We ran DFT (PBEsol) on an AgAuInY(110) slab (space group F-43m, no. 216) (4.9 Å slab) and found that its surface energy is 1.10 J/m2.
We ran HISS on the (110) surface of Zr3ZnIn2 (space group P4/mmm) (6.5 Å film) (remark: doubtful: it includes the strain energy of another functional's geometry) and found that its surface energy is 1.56 J/m2.
We ran DFT (r2SCAN) on the (110) surface of HfAu5 (space group C2/m) (14.4 Å film) and found that its surface energy is 1.23 J/m2.
When an ordered AlP0.6Sb0.4(100) slab (space group Imm2, no. 44) (8.1 Å slab) is calculated with PET-OMAD-S (machine-learned potential), the surface energy is 0.76 J/m2.
When a CHf2Sb(11-20) slab (space group R-3m, no. 166) (8.5 Å slab) is calculated with PET-MAD-S 1.6 (machine-learned potential), the surface energy is 2.02 J/m2.
When an AgGa2Pd8(110) slab (space group C2/m, no. 12) (11.4 Å slab) is calculated with DFT (PBEsol), the surface energy is 1.78 J/m2.
We ran PET-OMat-S (machine-learned potential) on an Au3In4Sb2(100) slab (space group Immm, no. 71) (9.3 Å slab) and found that its surface energy is 0.35 J/m2.
When a Co2Ni3Pt(010) slab (space group Amm2, no. 38) (3.9 Å slab) is calculated with hybrid DFT (HSE06) (remark: doubtful: it includes the strain energy of another functional's geometry), the surface energy is 1.74 J/m2.
We ran hybrid DFT (HSE06) on a Mo3Nb2Ta(110) slab (space group P4/mmm, no. 123) (4.5 Å slab) (remark: doubtful: it includes the strain energy of another functional's geometry) and found that its surface energy is 2.95 J/m2.
When a Cs4O4Rh(010) slab (space group C2/m, no. 12) (13.2 Å slab) is calculated with r2SCAN+D3(BJ)-ATM, the surface energy is 0.55 J/m2.
We ran DFT (r2SCAN) on a CoFe2Ni4(11-20) slab (space group R3m, no. 160) (3.7 Å slab) and found that its surface energy is 2.37 J/m2.
We ran DFT (PBEsol) on an Al3Hf3Pd2Rh(10-10) slab (space group P-62m, no. 189) (6.2 Å slab) and found that its surface energy is 2.21 J/m2.
When the (100) surface of LaPtInGa2 (space group P4/nmm) (6.6 Å film) is calculated with PET-MAD-S 1.6 (machine-learned potential), the surface energy is 1.09 J/m2.
We ran PET-OMat-S (machine-learned potential) on a NiPt(11-20) slab (space group P3m1, no. 156) (5.3 Å slab) and found that its surface energy is 2.21 J/m2.
When the (001) surface of EuPtGe (space group P213) (12.9 Å film) is calculated with DFT (PBEsol), the surface energy is 1.22 J/m2.
We ran PET-OMAD-S (machine-learned potential) on the (100) surface of LaPd2Ga2 (space group P4/nmm) (8.8 Å film) and found that its surface energy is 1.00 J/m2.